Calculated properties

We ran PET-OMat-S (machine-learned potential) on In2GeS4 [I-4m2] (at 2 GPa) and found that its volume is 22 Å³ per atom.

We ran rev-vdW-DF2 on cubic MnCrW₂ [Fm3̄m] and found that its bulk modulus is 304 GPa.

We ran DFT (r2SCAN) on Au2Ag6As [Immm] and found that its bulk modulus is 109 GPa.

When monoclinic InTi₂Te₄ [P2/m] is calculated with DFT (r2SCAN), the shear modulus (Hill average) is 17.25 GPa, the Young's modulus (Hill average) is 42.94 GPa, the Poisson's ratio (Hill average) is 0.245, the longitudinal speed of sound in a polycrystal is 3.043 km/s, the transverse speed of sound in a polycrystal is 1.769 km/s and the elastic Debye temperature is 186.0 K.

When triclinic C₃H₅N₉ [P1̄] (P = 1.5 GPa) is calculated with DFT (LDA), the mean electron mass is 1.98 electron masses.

We ran LAK on NaGaCr2O8 [C2/m] (+1.2% biaxial strain in the (100) plane) and found that its calculated band gap is 2.6 eV.

When orthorhombic ordered VSi₀.₅Ge₀.₅ [Pmc2₁] (in the unit cell of Ti₂SiGe) is calculated with DFT (PBEsol), the mean distance to the nearest neighbour is 2.527 Å and the mean distance from the V site to its 7 nearest neighbours is 2.630 Å.

When trigonal CrMnTiO₆ [P312] is calculated with DFT (r2SCAN) (remark: not the ground state; doubtful: the cell's symmetry or starting geometry may have kept it from a lower structure), the mean distance to the nearest neighbour is 1.899 Å, the shortest distance from Ti to its first shell of neighbours is 1.980 Å and the longest distance from Ti to its first shell of neighbours is 1.980 Å.

When triclinic SnHg₂GeSb₃P [P1] (P = 2 GPa) is calculated with DFT (PBEsol), the volume is 29 Å³ per atom.

We ran DFT (LDA) on HCl [Fm-3m] (at 1.5 GPa) and found that its reflectance at 589 nm is 36.80 %, its refractive index at 589 nm is 3.784, its extinction coefficient at 589 nm is 1.031, its refractive index at 193 nm is 0.449 and its extinction coefficient at 193 nm is 1.603.

We ran DFT (PBEsol) on tetragonal diiron carbide (Fe₂C) [I4/mcm] (P = 12 GPa) and found that its density of states within about 0.2 eV of the Fermi level is 0.970 states/eV per atom, its spin polarisation near the Fermi level is -20.12 %, its largest spin moment on one atom is 1.479 μB, its magnetocrystalline anisotropy (positive for an easy axis) is -0.003 meV/atom, its magnetocrystalline anisotropy per volume (positive for an easy axis) is -0.059 MJ/m³ and its orbital moment of the most magnetic element is 0.021 μB.

We ran DFT (LDA) on cubic molybdenum trifluoride (MoF₃) [Pm3̄m] and found that its largest spin moment on one atom is 0.000 μB. When MoF3 (distorted ReO3 type, R-3c) is measured, the ordered moment is 3 μB (for Mo).